Computed values

crystal	symmetry	system	theory	remark	result
β-Ga2O3	C2/m	P on O's site, on the O site with 3 Ga neighbours at a mean 1.91 Å, net spin 0 μB at charge +1 and 1 μB at charge 0, in a metastable form at charge +1	HISS	a lower electronic state was found; one charge is never the lowest (negative U); one vibration describes it poorly; from an extrapolated curve; such values missed their lab check	HR factor, q = 0, starting at the q = +1 geometry 59
zinc-blende ZnS	-	N atom occupying a S lattice site, total magnetic moment 1 μB for q = 0 and 0 μB for q = -1	HISS	one vibration describes it poorly; from an extrapolated curve; such values missed their lab check	HR factor, q = 0, starting at the q = -1 geometry 61
GaP	-	Cl atom occupying a P lattice site, total magnetic moment 1 μB for q = +1 and 0 μB for q = 0	DD-r2SCAN	one charge is never the lowest (negative U); one vibration describes it poorly; from an extrapolated curve; such values missed their lab check	HR factor, q = +1, starting at the q = 0 geometry 110
monoclinic HfO2	-	Sr atom occupying a Hf lattice site adjacent to Li in an interstitial position, total magnetic moment 0 μB for q = +1 and 1 μB for q = 0	HISS	one charge is never the lowest (negative U); one vibration describes it poorly; from an extrapolated curve; such values missed their lab check	HR factor, q = +1, starting at the q = 0 geometry 49
quartz (SiO2)	P3_221, No. 154	C atom occupying a Si lattice site adjacent to a missing O atom, spin-polarized, total moment 0 μB at charge state -2 and 1 μB at charge state -3, not the lowest-energy structure but a metastable one at charge state -2	DD-r2SCAN	it has rearranged away from the named sites; an unsure charge correction; one vibration describes it poorly; from an extrapolated curve; such values missed their lab check	HR factor, q = -3, starting at the q = -2 geometry 220
β-Si3N4	-	Mg atom occupying a Si lattice site adjacent to H in an interstitial position, total magnetic moment 1 μB for q = -2 and 0 μB for q = -3	DD-r2SCAN	one charge is never the lowest (negative U); it has rearranged away from the named sites; the pair isn't bound at some charges; one vibration describes it poorly; such values missed their lab check	HR factor, q = -2, starting at the q = -3 geometry 40; effective vibrational quantum ħΩ at charge -2 along the generalized coordinate Q between charge states -2 and -3 53 meV; HR factor, q = -3, starting at the q = -2 geometry 19; effective vibrational quantum ħΩ at charge -3 along the generalized coordinate Q between charge states -2 and -3 100 meV; photoluminescence linewidth at 0 K for recombination of a conduction-band electron with the defect in charge state -2 0.46 eV; free-to-bound emission linewidth at 0 K (hole capture in charge state -3) 0.62 eV
Si	-	substitutional Ge adjacent to the Si self-interstitial, spin-polarized, total moment 1 μB at charge state +1 and 0 μB at charge state 0, not the lowest-energy structure but a metastable one at charge state +1	r2SCAN	it has rearranged away from the named sites; one charge is never the lowest (negative U); one vibration describes it poorly; such values missed their lab check	HR factor, q = +1, starting at the q = 0 geometry 24; effective vibrational quantum ħΩ at charge +1 along the generalized coordinate Q between charge states +1 and 0 10 meV; HR factor, q = 0, starting at the q = +1 geometry 23; effective vibrational quantum ħΩ at charge 0 along the generalized coordinate Q between charge states +1 and 0 14 meV; photoluminescence linewidth at 0 K for recombination of a conduction-band electron with the defect in charge state +1 0.11 eV
h-BN	P6_3/mmc, No. 194	Al atom occupying a B lattice site, total magnetic moment 0 μB for q = 0 and 1 μB for q = -1	DD-r2SCAN	one charge is never the lowest (negative U); one vibration describes it poorly; such values missed their lab check	HR factor, q = 0, starting at the q = -1 geometry 71; effective vibrational quantum ħΩ at charge 0 along the generalized coordinate Q between charge states 0 and -1 28 meV; effective vibrational quantum ħΩ at charge -1 along the generalized coordinate Q between charge states 0 and -1 26 meV; free-to-bound emission linewidth at 0 K (hole capture in charge state -1) 0.56 eV
ZnO	-	N atom occupying an O lattice site adjacent to H in an interstitial position, spin-polarized, total moment 1 μB at charge state +1 and 0 μB at charge state 0, not the lowest-energy structure but a metastable one at charge state 0	DD-r2SCAN	one vibration describes it poorly; such values missed their lab check	HR factor, q = +1, starting at the q = 0 geometry 18; effective vibrational quantum ħΩ at charge +1 along the generalized coordinate Q between charge states +1 and 0 37 meV; HR factor, q = 0, starting at the q = +1 geometry 26; effective vibrational quantum ħΩ at charge 0 along the generalized coordinate Q between charge states +1 and 0 44 meV; photoluminescence linewidth at 0 K for recombination of a conduction-band electron with the defect in charge state +1 0.37 eV
HfSiO4	I41/amd	Sb on Hf's site, net spin 1 μB at charge -2 and 0 μB at charge -3	r2SCAN	one charge is never the lowest (negative U); a lower electronic state was found; one vibration describes it poorly; such values missed their lab check	HR factor, q = -2, starting at the q = -3 geometry 75; effective vibrational quantum ħΩ at charge -2 along the generalized coordinate Q between charge states -2 and -3 30 meV; HR factor, q = -3, starting at the q = -2 geometry 23; effective vibrational quantum ħΩ at charge -3 along the generalized coordinate Q between charge states -2 and -3 50 meV; free-to-bound emission linewidth at 0 K (hole capture in charge state -3) 0.46 eV